crystal, system, functional, remark, mean length of the stretching bonds [Å], Cartesian force constant between the bond's two atoms (along the bond) [eV/Å²]
α-cristobalite SiO2(101) surface with 4.9 single silanol groups per nm², "band of the Mo-O stretch of O bonded to Mo (one mode per cell) at the reacting site after the step O-MoOCl3* + H2O → O-MoOCl2(OH)* + HCl (earlier: MoOCl4 binds at O-H and loses Cl as HCl), computational cell 1.6 nm² in area", r2SCAN+rVV10, the product may have lower forms, 1.656, 55.4